crystal & case & method & remark & shortest Ni–Ni bond length [Å] & Ni-Ni bond length (max) [Å] & distance from surface Ni to the bonded Mo atom of the adsorbate [Å] \\
\hline
Ni(111) (clean surface) & surface Ni atom (bonded to 9 Ni, and to Mo of the adsorbate; 0.2 Å below the adsorbate-free surface's top heavy atom) beside the adsorbed product of the step MoCl5 → MoCl4* + Cl*, adsorbed at an areal density of 1.20/nm² & r2SCAN+rVV10 & the product may have lower forms & 2.31 & 2.49 & 2.27 \\